DFT results

Mo diffusion along the Σ9 (114)[1-10] symmetric tilt grain boundary in bcc W was studied in DFT (PBEsol) (remark: the same calculation in r2SCAN missed its lab check), where its substitutional Mo energy relative to the most stable Mo site there equals 0.00 eV, its relative stability of the Mo_W–V_W pair (energy above the most stable Mo state there) equals 2.08 eV and its ΔE_int for Mo (interstitial or interstitialcy, relative to the most stable Mo state there) equals 1.77 eV.